First-principles data

formula; system; theory; remark; log10 θ_eq of the intact molecule at 250 °C, neglecting reactions
methylated amorphous SiO2 (a model of SiOCH), with 2.8 Si-CH3 and 1.4 OH per nm²; "bis(ethylcyclopentadienyl)ruthenium adsorbed on a full inhibitor layer of (dimethylamino)dimethyl(octyl)silane (bound by SiMe2(nOct)(NMe2) + H* → SiC10H23* + C2H7N; 0.7 per nm²), 1.45 nm² cell, gas at 10 Pa"; transition-state theory on ωB97M-V//r2SCAN+rVV10; "not checked against measurements; one patch of a glass that a learned potential made; the slab may have a lower form; with estimated vibrations"; -7.4